Calculated properties

We ran LAK on r2SCAN geometries on a Zn atom (bonded to 4 O at 1.89 to 1.99 Å) in a-InGaZnO₄ (defect-free quenched configuration #4) (remark: such values missed their lab check; a learned potential made the glass) and found that its ⁶⁷Zn NMR quadrupolar coupling parameter C_Q is 22.7 MHz.
We ran LAK on r2SCAN geometries on a Zn atom (bonded to 5 O; to 4 O without the defect; 2.26 Å from the defect) at interstitial H (charge -1; as a hydroxyl; nearest metals Zn at 2.3 Å, Ga at 2.4 Å, Zn at 2.9 Å, In at 2.9 Å and Ga at 3.0 Å) in amorphous In-Ga-Zn oxide (In:Ga:Zn = 1:2:1) (remark: such values missed their lab check; a learned potential made the glass; metals trap two of the electrons, and in HSE06 such forms are almost never as stable as charge +1; includes a lasting rearrangement of the glass) and found that its ⁶⁷Zn NMR quadrupolar coupling parameter C_Q is 33.2 MHz.
We ran LAK on r2SCAN geometries on a Zn atom (bonded to 5 O; to 4 O without the defect; 2.61 Å from the defect) at interstitial H (charge -1; as a hydroxyl; nearest metals Ga at 2.4 Å, Zn at 2.6 Å, In at 2.9 Å, Zn at 3.0 Å and Zn at 3.0 Å) in amorphous InGaZnO_x (In/Ga/Zn molar ratio 1/3/2) (remark: such values missed their lab check; a learned potential made the glass; metals trap two of the electrons, and in HSE06 such forms are almost never as stable as charge +1; includes a lasting rearrangement of the glass; the sign means little, as η is near 1) and found that its ⁶⁷Zn NMR quadrupolar coupling parameter C_Q is 12.3 MHz.
We ran HSE06 on r2SCAN geometries on a Zn atom (bonded to 4 O; 3.42 Å from the defect) at an O vacancy holding two H (charge 0; as two H on metals; the missing O was bonded to 2 In and 1 Ga; nearest metals Ga at 1.8 Å, In at 2.1 Å, Zn at 3.0 Å, In at 3.2 Å and Zn at 3.4 Å) in amorphous InGaZnO_x (In/Ga/Zn molar ratio 5/1/6) (remark: such values missed their lab check; a learned potential made the glass; includes a lasting rearrangement of the glass) and found that its ⁶⁷Zn NMR quadrupolar coupling parameter C_Q is 23.9 MHz.
When a Zn atom (bonded to 4 O; 3.91 Å from the defect) at interstitial H (charge +1; as a hydroxyl; nearest metals Zn at 2.5 Å, In at 2.6 Å, Ga at 2.7 Å, In at 2.8 Å and Zn at 2.9 Å) in amorphous InGaZnO_x (In/Ga/Zn molar ratio 1/1/4) is calculated with DFT-r2SCAN (remark: such values missed their lab check; a learned potential made the glass), the ⁶⁷Zn NMR quadrupolar coupling parameter C_Q is -17.7 MHz and the electric field gradient asymmetry parameter is 0.55.
We ran DFT-r2SCAN on a Zn atom (bonded to 4 O; 3.59 Å from the defect) at an O vacancy (charge 0; the missing O was bonded to 1 In and 3 Zn; nearest metals In at 1.6 Å, Zn at 1.8 Å, Zn at 2.3 Å, Zn at 2.4 Å and Ga at 3.6 Å) in amorphous InGaZnO_x (In/Ga/Zn molar ratio 1/1/2) (remark: such values missed their lab check; a learned potential made the glass) and found that its ⁶⁷Zn NMR quadrupolar coupling parameter C_Q is -16.2 MHz and its electric field gradient asymmetry parameter is 0.06.
We ran HSE06 on r2SCAN geometries on a Zn atom (bonded to 4 O; 3.32 Å from the defect) at an O vacancy (charge 0; the missing O was bonded to 2 In and 3 Zn; nearest metals Zn at 1.7 Å, In at 2.0 Å, Zn at 2.2 Å, Zn at 2.6 Å and In at 2.6 Å) in amorphous In-Zn oxide (In:Zn = 1:1) (remark: such values missed their lab check; a learned potential made the glass) and found that its ⁶⁷Zn NMR quadrupolar coupling parameter C_Q is 16.2 MHz.
We ran HSE06 on r2SCAN geometries on a Zn atom (bonded to 4 O; 2.83 Å from the defect) at an O vacancy (charge 0; the missing O was bonded to 1 In, 1 Ga and 2 Zn; nearest metals In at 1.5 Å, Ga at 1.8 Å, Zn at 1.8 Å, Zn at 2.8 Å and Ga at 3.7 Å) in amorphous InGaZnO_x (In/Ga/Zn molar ratio 2/1/1) (remark: such values missed their lab check; a learned potential made the glass) and found that its ⁶⁷Zn NMR quadrupolar coupling parameter C_Q is -23.2 MHz.
When a Zn atom (bonded to 4 O; 2.73 Å from the defect) at interstitial H (charge +1; as a hydroxyl; nearest metals Zn at 2.3 Å, Zn at 2.4 Å, Zn at 2.5 Å, Zn at 2.7 Å and Zn at 3.0 Å) in amorphous Ga-Zn oxide (Ga:Zn = 1:5) is calculated with LAK on r2SCAN geometries (remark: such values missed their lab check; a learned potential made the glass), the ⁶⁷Zn NMR quadrupolar coupling parameter C_Q is 18.0 MHz.
We ran LAK on r2SCAN geometries on a Zn atom (neighbours O at 1.99, 2.00 and 2.04 Å; H at 1.66 Å; nearest metal Zn at 2.97 Å; 1.66 Å from the defect) at interstitial H (charge -1; as H on metal; nearest metals Zn at 1.7 Å, Zn at 1.7 Å, In at 2.7 Å, In at 3.0 Å and Zn at 3.0 Å) in amorphous In-Zn oxide (In:Zn = 1:5) (remark: such values missed their lab check; a learned potential made the glass; usually not the lowest form at this charge) and found that its ⁶⁷Zn NMR quadrupolar coupling parameter C_Q is -18.5 MHz and its electric field gradient asymmetry parameter is 0.49.
We ran HSE06 on r2SCAN geometries on a Zn atom (with a share of the trapped electrons; neighbours O at 1.90, 2.06 and 2.10 Å; nearest metal In at 2.58 Å; 5.87 Å from the defect) at an O vacancy holding one H (charge -1; as H on metal; the missing O was bonded to 1 In, 1 Ga and 1 Zn; nearest metals Ga at 2.1 Å, Zn at 2.3 Å, Zn at 3.1 Å, In at 3.4 Å and Zn at 3.5 Å) in amorphous InGaZnO_x (In/Ga/Zn molar ratio 1/3/6) (remark: such values missed their lab check; a learned potential made the glass; it may ionize in a larger cell; metals trap two of the electrons, and in HSE06 such forms are almost never as stable as charge +1; the sign means little, as η is near 1) and found that its ⁶⁷Zn NMR quadrupolar coupling parameter C_Q is -18.0 MHz and its electric field gradient asymmetry parameter is 0.78.
We ran DFT-r2SCAN on a Zn atom (bonded to 4 O at 1.97 to 2.04 Å) in amorphous In-Ga-Zn oxide (In:Ga:Zn = 3:1:2) (defect-free, quenched sample 3) (remark: such values missed their lab check; a learned potential made the glass) and found that its ⁶⁷Zn NMR quadrupolar coupling parameter C_Q is 13.4 MHz and its electric field gradient asymmetry parameter is 0.47.
We ran LAK on r2SCAN geometries on a Zn atom (bonded to 4 O; 3.49 Å from the defect) at an O vacancy (charge +2; the missing O was bonded to 3 In; nearest metals In at 2.1 Å, In at 2.2 Å, In at 2.3 Å, In at 3.2 Å and In at 3.3 Å) in amorphous In-Ga-Zn oxide (In:Ga:Zn = 3:1:1) (remark: such values missed their lab check; a learned potential made the glass) and found that its ⁶⁷Zn NMR quadrupolar coupling parameter C_Q is 25.2 MHz.
We ran HSE06 on r2SCAN geometries on a Zn atom (bonded to 4 O; 2.70 Å from the defect) at interstitial H (charge -1; as a hydroxyl; nearest metals Ga at 2.7 Å, Zn at 2.7 Å, In at 2.9 Å, In at 2.9 Å and In at 3.1 Å) in amorphous In-Ga-Zn oxide (In:Ga:Zn = 2:2:1) (remark: such values missed their lab check; a learned potential made the glass; metals trap two of the electrons, and in HSE06 such forms are almost never as stable as charge +1) and found that its ⁶⁷Zn NMR quadrupolar coupling parameter C_Q is 16.1 MHz.
We ran LAK on r2SCAN geometries on a Zn atom (bonded to 4 O; 2.45 Å from the defect) at interstitial H (charge +1; as a hydroxyl; nearest metals Zn at 2.4 Å, Zn at 2.6 Å, Zn at 2.6 Å, In at 2.7 Å and Zn at 2.8 Å) in In-Zn-O in the amorphous phase (In:Zn at. ratio 1:2) (remark: such values missed their lab check; a learned potential made the glass; the sign means little, as η is near 1) and found that its ⁶⁷Zn NMR quadrupolar coupling parameter C_Q is -21.7 MHz.
When a Zn atom (bonded to 4 O; 4.00 Å from the defect) (the higher in coupling of 2 such) at an O vacancy (charge 0; the missing O was bonded to 3 Ga; nearest metals Ga at 1.4 Å, Ga at 1.6 Å, Ga at 2.3 Å, Ga at 3.4 Å and Zn at 3.4 Å) in Ga-Zn-O in the amorphous phase (Ga:Zn at. ratio 2:1) is calculated with HSE06 on r2SCAN geometries (remark: such values missed their lab check; a learned potential made the glass), the ⁶⁷Zn NMR quadrupolar coupling parameter C_Q is -12.1 MHz.
When a Zn atom (bonded to 4 O at 1.90 to 2.04 Å) in In-Zn-O in the amorphous phase (In:Zn at. ratio 1:3) (defect-free quenched configuration #1) is calculated with r2SCAN with semicore states (remark: such values missed their lab check; a learned potential made the glass), the ⁶⁷Zn NMR quadrupolar coupling parameter C_Q is -25.5 MHz.
We ran LAK on r2SCAN geometries on a Zn atom (bonded to 5 O; 3.55 Å from the defect) at an O vacancy (charge 0; the missing O was bonded to 2 In, 1 Ga and 1 Zn; nearest metals Ga at 1.7 Å, Zn at 1.7 Å, In at 2.5 Å, In at 3.0 Å and Ga at 3.5 Å) in amorphous In-Ga-Zn oxide (In:Ga:Zn = 5:1:3) (remark: such values missed their lab check; a learned potential made the glass) and found that its ⁶⁷Zn NMR quadrupolar coupling parameter C_Q is -12.1 MHz.